Computed values

bare α-Al2O3(0001), ordered monolayer of the phosphonic acid C10H6F17O3P (R-PO(OH)2 → RPO3H* + H*, R = 1H,1H,2H,2H-perfluorodecyl, H* on a surface anion), 2.04 molecules per nm², 2 per cell by r2SCAN+rVV10 on rev-vdW-DF2 geometries (remark: this kind of calculation missed its lab check; such changes were mostly too negative; protons moved, so the layer isn't quite the equation's product; includes a rearrangement of the surface) => change in work function on coating (the step in the vacuum level, with no band bending) 0.27 eV
bare Cu(111) surface, ordered monolayer of the phosphonic acid C6H7O3P (R-PO(OH)2 → RPO3* + H2, R = phenyl), grafting density 3.64 molecules/nm², 1 per simulation cell by rev-vdW-DF2 (remark: this kind of calculation missed its lab check; such changes were mostly too negative) => change in work function on coating -0.84 eV
bare Ru(0001) surface, ordered monolayer of the carboxylic acid C13H10O2 (R-COOH → RCOO* + ½ H2, R = biphenyl-4-yl), grafting density 3.17 molecules/nm², 1 per simulation cell by optB88-vdW on rev-vdW-DF2 geometries (remark: this kind of calculation missed its lab check; such changes were mostly too negative; noisy by about 0.05 eV) => change in work function on coating -1.46 eV
bare Mo(110), ordered monolayer of the amine C10H6F17N (R-NH2 → RNH2*, R = 1H,1H,2H,2H-perfluorodecyl), 2.38 molecules per nm², 1 per cell by r2SCAN+rVV10 on rev-vdW-DF2 geometries (remark: this kind of calculation missed its lab check; such changes were mostly too negative) => change in work function on coating -1.16 eV
bare W(110) surface, ordered monolayer of the thiol C12H23F3S (R-SH → RS* + ½ H2, R = 12,12,12-trifluorododecyl), grafting density 4.04 molecules/nm², 2 per simulation cell by BEEF-vdW on rev-vdW-DF2 geometries (remark: this kind of calculation missed its lab check; such changes were mostly too negative) => change in work function on coating -0.87 eV
silanol-terminated alpha-quartz SiO2(0001) (9.7 OH nm⁻², all geminal), ordered monolayer of the aminosilane C22H49NSi (O-H* + R-SiMe2(NMe2) → O-SiMe2R* + HNMe2, R = octadecyl), grafting density 3.25 molecules/nm², 2 per simulation cell by optB88-vdW on rev-vdW-DF2 geometries (remark: this kind of calculation missed its lab check; such changes were mostly too negative) => change in work function on coating (the step in the vacuum level, with no band bending) -1.25 eV
Si(100)-(2×1):H with one H per dimer Si, ordered monolayer of the alkene C20H40 (Si-H* + R-CH=CH2 → Si-CH2CH2R*, R = octadecyl), grafting density 3.38 molecules/nm², 2 per simulation cell by rev-vdW-DF2 (remark: this kind of calculation missed its lab check; such changes were mostly too negative) => change in work function on coating (the step in the vacuum level, with no band bending) -0.71 eV
bare (101) surface of anatase TiO2, ordered monolayer of the amine C4H11N (R-NH2 → RNH2*, R = butyl), grafting density 3.45 molecules/nm², 2 per simulation cell by BEEF-vdW on rev-vdW-DF2 geometries (remark: this kind of calculation missed its lab check; such changes were mostly too negative) => change in work function on coating (the step in the vacuum level, with no band bending) -2.16 eV
bare rutile SnO2(110), ordered monolayer of the thiol C12H26S (R-SH → RS* + H*, R = dodecyl, H* on a surface anion), grafting density 3.11 molecules/nm², 2 per simulation cell by BEEF-vdW on rev-vdW-DF2 geometries (remark: this kind of calculation missed its lab check; sensitive to the slab's thickness; such changes were mostly too negative) => change in work function on coating (the step in the vacuum level, with no band bending) -1.36 eV
bare TiN(100), ordered monolayer of the phosphonic acid C18H39O3P (R-PO(OH)2 → RPO3* + H2, R = octadecyl), 3.74 molecules per nm², 1 per cell by optB88-vdW on rev-vdW-DF2 geometries (remark: this kind of calculation missed its lab check; such changes were mostly too negative; noisy by about 0.05 eV) => change in work function on coating 0.67 eV
clean Cu2O(111) surface, ordered monolayer of the amine C4H11N (R-NH2 → RNH2*, R = butyl), grafting density 4.84 molecules/nm², 3 per simulation cell by r2SCAN+rVV10 on rev-vdW-DF2 geometries (remark: this kind of calculation missed its lab check; such changes were mostly too negative; a non-stoichiometric surface may be more stable; not every molecule is bonded to the surface; includes a rearrangement of the surface) => change in work function on coating (the step in the vacuum level, with no band bending) -2.53 eV
bare Co(0001) surface, ordered monolayer of the phosphonic acid C8H19O3P (R-PO(OH)2 → RPO3H* + ½ H2, R = octyl), grafting density 3.81 molecules/nm², 1 per simulation cell by BEEF-vdW on rev-vdW-DF2 geometries (remark: this kind of calculation missed its lab check; such changes were mostly too negative) => change in work function on coating -1.32 eV
bare Ag(111), ordered monolayer of the thiol C2H6S (R-SH → RS* + ½ H2, R = ethyl), 5.56 molecules per nm², 2 per cell by BEEF-vdW on rev-vdW-DF2 geometries (remark: this kind of calculation missed its lab check; without the metal adatoms that real thiolates bind; such changes were mostly too negative) => change in work function on coating -0.36 eV
bare monoclinic WO3(001), ordered monolayer of the carboxylic acid C12H24O2 (R-COOH → RCOO* + H*, R = undecyl, H* on a surface anion), 3.69 molecules per nm², 2 per cell by rev-vdW-DF2 (remark: this kind of calculation missed its lab check; such changes were mostly too negative; protons moved, so the layer isn't quite the equation's product) => change in work function on coating (the step in the vacuum level, with no band bending) -1.97 eV
bare monoclinic HfO2(001), ordered monolayer of the carboxylic acid C11H5F17O2 (R-COOH → RCOO* + H*, R = 1H,1H,2H,2H-perfluorodecyl, H* on a surface anion), 1.9 molecules per nm², 1 per cell by optB88-vdW on rev-vdW-DF2 geometries (remark: this kind of calculation missed its lab check; such changes were mostly too negative; includes a rearrangement of the surface) => change in work function on coating (the step in the vacuum level, with no band bending) -0.25 eV
bare monoclinic ZrO2(-111), ordered monolayer of the thiol C10H5F17S (R-SH → RS* + H*, R = 1H,1H,2H,2H-perfluorodecyl, H* on a surface anion), 3.38 molecules per nm², 3 per cell by rev-vdW-DF2 (remark: this kind of calculation missed its lab check; such changes were mostly too negative; protons moved, so the layer isn't quite the equation's product) => change in work function on coating (the step in the vacuum level, with no band bending) 0.40 eV